Calculated properties

hybrid DFT (HSE06) run on H interstitial in amorphous In-Sn-Zn-O (In:Sn:Zn = 4:1:1) (remark: a learned potential made the glass; the activation energy is too high, to judge by measurements on In-Ga-Zn oxides) finished: standard deviation over samples of the long-range migration barrier from the deepest site, charge +1 = 0.15 eV
BEEF-vdW on rev-vdW-DF2 geometries run on bare RuO2(110), ordered monolayer of the carboxylic acid C13H26O2 (R-COOH → RCOO* + H*, R = dodecyl, H* on a surface anion), 5.1 molecules per nm², 2 per cell (remark: this kind of calculation missed its lab check; r2SCAN+rVV10's magnetism here may be an artefact; such changes were mostly too negative; not every molecule is bonded to the surface; protons moved, so the layer isn't quite the equation's product; without spin, though the layer may be magnetic) finished: work function shift relative to the uncoated surface = -1.20 eV
hybrid DFT (HSE06) run on zinc-blende SiGe [F-43m], Re on Si's site, an ordered alloy, charge 0, spin 1/2, about D2d symmetry, nucleus: Si with 4 Ge at 2.40 Å, 7.86 Å from the atom with the most spin, mean of 8 alike (remark: the isotropic part lacks core polarization) finished: isotropic part of the ²⁹Si hyperfine tensor = -1.07 MHz, anisotropic part b of the silicon-29 hyperfine interaction (where A∥ = a + 2b) = -0.14 MHz
DFT (PBEsol) run on molybdenite (MoS2) [P6_3/mmc], substitutional O on the S site next to substitutional Cl on the S site, 2H polytype, at the measured lattice, charge +1, C3v symmetry, local vibrational mode: the 3rd highest of 3, mostly of atoms other than the defect's O, in a phonon gap (remark: its lab check passed, but had no case like this) finished: harmonic wavenumber ν̃ = 242 cm^-1